| Crystal | Space group | measured | Functional | Result |
|---|---|---|---|---|
| InTiNbN4 | Ima2 | - | HSE06 | calculated direct band gap 2.28 eV |
| Ba3Pb2Br10 | Pnma | - | HSE06 | calculated direct band gap 4.62 eV |
| VBaO3F | Pnma | - | r2SCANh | calculated direct band gap 4.29 eV; density ρ 4.21 g/cc |
| pyrargyrite (Ag3SbS3) | R3c | - | HSE06 | calculated direct band gap 2.32 eV |
| SnZrN2 | R3m | - | HSE06 | calculated direct band gap 2.50 eV |
| Li3AlF6 | Fm-3m | - | HSE06 | calculated direct band gap 8.99 eV |
| ZnSbAsO6 | P312 | - | HSE06 | calculated direct band gap 4.10 eV; density ρ 6.10 g/cc |
| Bi3TeBr7 | P3m1 | - | HSE06+D3 | calculated direct band gap 3.02 eV; density ρ 5.87 g/cc; energy relative to competing phases 17 meV per atom |
| GaCsTe2 | I4/mcm | - | HSE06 | calculated direct band gap 2.19 eV |
| Ga2S3 | C2/c | Ga2S3 (Cc): band gap = 2.8 eV | HSE06 | calculated direct band gap 3.25 eV |
| TaRbOCl4 | C2 | - | HSE06 | calculated direct band gap 4.35 eV; calculated SOC-corrected band gap 4.19 eV |
| SnZrO4 | Cmmm | - | HSE06 | calculated direct band gap 3.89 eV |